| formula | space group | method | remark | mixing energy relative to Rb4TeSSe4 and Cs4TeSSe4 in the Cm structure [meV/atom] |
|---|---|---|---|---|
| CsRb3TeSSe4 | Cm | PBE0 | doubtful: it includes the strain energy of another functional's geometry | -1.307 |